* As4 Be3 I4 Zn5 (space group P1): r2SCAN+rVV10 net magnetic moment μ 0.0 Bohr magnetons per atom
* O11 V2 W2 (space group Pnma): r2SCAN meta-GGA net magnetic moment μ 0.0 Bohr magnetons per atom
* Ti3TaAl8 (space group Imm2): r2SCAN meta-GGA net magnetic moment μ 0.0 Bohr magnetons per atom
* LiTl11Pa4F32 (space group Amm2): PBE0 net magnetic moment μ 0.0 Bohr magnetons per atom
* C1 In1 Nb1 Ta1 (space group P-3m1): r2SCAN meta-GGA net magnetic moment μ 0.0 Bohr magnetons per atom
* Ba2 Ir1 Na1 O6 (space group Fm-3m): r2SCAN meta-GGA net magnetic moment μ 0.0 Bohr magnetons per atom
* Cs1 Mg1 S1 Sc1 Se2 (space group P2₁/m): r2SCAN+rVV10 net magnetic moment μ 0.0 Bohr magnetons per atom
* Ag2 Al1 Cd1 Cs1 S4 (space group P2/c): r2SCAN+rVV10 net magnetic moment μ 0.0 Bohr magnetons per atom
* Ga4Sb3As (space group P63mc): r2SCAN+rVV10 net magnetic moment μ 0.0 Bohr magnetons per atom
* Fe7 O16 Si4 Zn1 (space group Cm): r2SCAN+U net magnetic moment μ 0.1 Bohr magnetons per atom
* B1 Hf5 Si3 (space group P6₃/mcm): r2SCAN meta-GGA net magnetic moment μ 0.0 Bohr magnetons per atom
* C3 In2 N6 (space group P6₃22): r2SCAN meta-GGA net magnetic moment μ 0.0 Bohr magnetons per atom
* Co3RuAl4 (space group Im-3m): r2SCAN meta-GGA net magnetic moment μ 0.0 Bohr magnetons per atom
* Cs5Na13(BO3)6 (space group P1): r2SCAN meta-GGA net magnetic moment μ 0.0 Bohr magnetons per atom
* AsTe3 (space group R-3m): r2SCAN+rVV10 net magnetic moment μ 0.0 Bohr magnetons per atom
* Fe2 Ga1 Ir4 Li1 (space group I4₁/amd): r2SCAN meta-GGA net magnetic moment μ 1.0 Bohr magnetons per atom
* inverse Heusler Mn2CoSi (space group F-43m): r2SCAN meta-GGA net magnetic moment μ 0.8 Bohr magnetons per atom
* Br1 Ca2 K1 Sb2 Te2 Y2 Zr1 (space group P4/nmm): DFT-LDA net magnetic moment μ 0.0 Bohr magnetons per atom
* Au1 Pd1 Pt6 Zr2 (space group C2/m): DFT (PBEsol) net magnetic moment μ 0.0 Bohr magnetons per atom
* I-Cu₂WS₄: rev-vdW-DF2 net magnetic moment μ 0.0 Bohr magnetons per atom
* Al2 Co1 La1 (space group Cmcm): DFT (PBEsol) net magnetic moment μ 0.0 Bohr magnetons per atom
* Au2 In5 K3 (space group Ibam): r2SCAN meta-GGA net magnetic moment μ 0.0 Bohr magnetons per atom
* LiCu5Pt6O12 (space group P2/m): r2SCAN meta-GGA net magnetic moment μ 0.0 Bohr magnetons per atom
* Ir18 Ti17 Y1 (space group P4/mmm): r2SCAN meta-GGA net magnetic moment μ 0.0 Bohr magnetons per atom
* Cu1 O4 Ta1 (space group Imma): r2SCAN+U+rVV10 net magnetic moment μ 0.3 Bohr magnetons per atom
* Nd2 O3 (space group R-3c): r2SCAN meta-GGA (remark: 4f moments left out) net magnetic moment μ 0.0 Bohr magnetons per atom
* Ba3 Br2 Fe2 O5 (space group I2₁3): r2SCAN+U+rVV10 net magnetic moment μ 0.0 Bohr magnetons per atom
* ordered Ge₀.₇₅Si₀.₂₅O₂ (space group P2₁/c): r2SCAN meta-GGA net magnetic moment μ 0.0 Bohr magnetons per atom
* Mn9Ag2Al5 (space group P4/mmm): r2SCAN meta-GGA (remark: the magnetic order is undecided) net magnetic moment μ 0.0 Bohr magnetons per atom
* Al6 C9 Sb2 Zr6 (space group R-3m): r2SCAN+rVV10 net magnetic moment μ 0.0 Bohr magnetons per atom
* O5 Sb1 V1 (space group P2₁2₁2₁): r2SCAN+U net magnetic moment μ 0.0 Bohr magnetons per atom
* Ba24In15SbP32 (space group P1): HSEsol net magnetic moment μ 0.0 Bohr magnetons per atom